[HSE06 on r2SCAN geometries] reduced-density amorphous InGaZnO₄ (ρ = 4.75 g cm⁻³), O atom (neighbours Ga at 1.82 Å (which has 4 O), Zn at 1.95 Å (4 O), In at 2.02 Å (6 O), In at 2.61 Å (6 O); 3.82 Å from the defect) at an O vacancy (charge +2; the missing O was bonded to 1 In, 1 Ga and 1 Zn; nearest metals Zn at 2.3 Å, In at 3.3 Å, Ga at 3.3 Å and In at 3.6 Å) (remark: such values missed their lab check; a learned potential made the glass; the sign means little, as η is near 1): NQCC C_Q for ¹⁷O = 4.03 MHz, electric-field-gradient (EFG) asymmetry η = 0.98